Computed values

amorphous As31Ge7Se62
functional: r2SCAN+rVV10
remark: a learned potential made the glass; this method failed its lab check; its conductivities tend to be low
κAF at 100 K: 0.128 W/(m·K)
κAF at 150 K: 0.137 W/(m·K)
κAF at 200 K: 0.141 W/(m·K)
κAF at 250 K: 0.143 W/(m·K)
κAF at 400 K: 0.145 W/(m·K)
κAF at 500 K: 0.146 W/(m·K)

amorphous Sb20Ag15Ge15Se50
functional: r2SCAN+rVV10
remark: a learned potential made the glass; this method failed its lab check; its conductivities tend to be low
κAF at 100 K: 0.164 W/(m·K)
κAF at 150 K: 0.174 W/(m·K)
κAF at 200 K: 0.178 W/(m·K)
κAF at 250 K: 0.180 W/(m·K)
κAF at 400 K: 0.183 W/(m·K)
κAF at 500 K: 0.183 W/(m·K)

amorphous Al80Ca20 oxynitride with 41% N
functional: r2SCAN+rVV10
remark: a learned potential made the glass; this method failed its lab check; its conductivities tend to be low
κAF at 600 K: 1.55 W/(m·K)

amorphous Si62H24N7O7 (2.322 g/cm3)
functional: r2SCAN+rVV10
remark: a learned potential made the glass; this method failed its lab check; its conductivities tend to be low
κAF at 600 K: 0.688 W/(m·K)

amorphous 28.9Al2O3–51.9ZnO–19.3In2O3 (mol%)
functional: r2SCAN+rVV10
remark: a learned potential made the glass; this method failed its lab check; its conductivities tend to be low
κAF at 600 K: 0.974 W/(m·K)

amorphous Si85O9H6 at 2.171 g/cm³
functional: r2SCAN+rVV10
remark: a learned potential made the glass; this method failed its lab check; its conductivities tend to be low
κAF at 600 K: 0.698 W/(m·K)

amorphous 91.3SiO2–5.4Al2O3–3.3B2O3 (mol%)
functional: r2SCAN+rVV10
remark: a learned potential made the glass; this method failed its lab check; its conductivities tend to be low
κAF at 600 K: 1.15 W/(m·K)

amorphous Li37.5P12.5S50
functional: r2SCAN+rVV10
remark: a learned potential made the glass; this method failed its lab check; its conductivities tend to be low
κAF at 600 K: 0.439 W/(m·K)

amorphous 71.8HfO2–17.3Ta2O5–10.9Al2O3 (mol%)
functional: r2SCAN+rVV10
remark: a learned potential made the glass; this method failed its lab check; its conductivities tend to be low
κAF at 600 K: 0.923 W/(m·K)

amorphous 47.1In2O3–32.4ZnO–20.6SnO2 (mol%)
functional: r2SCAN+rVV10
remark: a learned potential made the glass; this method failed its lab check; its conductivities tend to be low
κAF at 100 K: 0.452 W/(m·K)
κAF at 150 K: 0.590 W/(m·K)
κAF at 200 K: 0.685 W/(m·K)
κAF at 250 K: 0.749 W/(m·K)
κAF at 400 K: 0.846 W/(m·K)
κAF at 500 K: 0.874 W/(m·K)

amorphous 48.8SnO2–22In2O3–29.3SiO2 (mol%)
functional: r2SCAN+rVV10
remark: a learned potential made the glass; this method failed its lab check; its conductivities tend to be low
κAF at 100 K: 0.389 W/(m·K)
κAF at 150 K: 0.506 W/(m·K)
κAF at 200 K: 0.584 W/(m·K)
κAF at 250 K: 0.638 W/(m·K)
κAF at 400 K: 0.723 W/(m·K)
κAF at 500 K: 0.750 W/(m·K)

amorphous 81SnO2–12.5In2O3–6.5Al2O3 (mol%)
functional: r2SCAN+rVV10
remark: a learned potential made the glass; this method failed its lab check; its conductivities tend to be low
κAF at 100 K: 0.421 W/(m·K)
κAF at 150 K: 0.565 W/(m·K)
κAF at 200 K: 0.667 W/(m·K)
κAF at 250 K: 0.740 W/(m·K)
κAF at 400 K: 0.856 W/(m·K)
κAF at 500 K: 0.891 W/(m·K)

amorphous Si0.67Al0.33O0.956N0.586
functional: r2SCAN+rVV10
remark: a learned potential made the glass; this method failed its lab check; its conductivities tend to be low
κAF at 600 K: 1.49 W/(m·K)

amorphous 40.9Ga2O3–40.9In2O3–18.2ZnO (mol%)
functional: r2SCAN+rVV10
remark: a learned potential made the glass; this method failed its lab check; its conductivities tend to be low
κAF at 100 K: 0.465 W/(m·K)
κAF at 150 K: 0.613 W/(m·K)
κAF at 200 K: 0.713 W/(m·K)
κAF at 250 K: 0.781 W/(m·K)
κAF at 400 K: 0.885 W/(m·K)
κAF at 500 K: 0.916 W/(m·K)

amorphous La0.51Al0.34Zr0.15O1.225N0.233
functional: r2SCAN+rVV10
remark: a learned potential made the glass; this method failed its lab check; its conductivities tend to be low
κAF at 100 K: 0.380 W/(m·K)
κAF at 150 K: 0.522 W/(m·K)
κAF at 200 K: 0.622 W/(m·K)
κAF at 250 K: 0.692 W/(m·K)
κAF at 400 K: 0.800 W/(m·K)
κAF at 500 K: 0.833 W/(m·K)

amorphous 66.7TiO2–21.3Nb2O5–12La2O3 (mol%)
functional: r2SCAN+rVV10
remark: a learned potential made the glass; this method failed its lab check; its conductivities tend to be low
κAF at 100 K: 0.431 W/(m·K)
κAF at 150 K: 0.606 W/(m·K)
κAF at 200 K: 0.732 W/(m·K)
κAF at 250 K: 0.823 W/(m·K)
κAF at 400 K: 0.972 W/(m·K)
κAF at 500 K: 1.02 W/(m·K)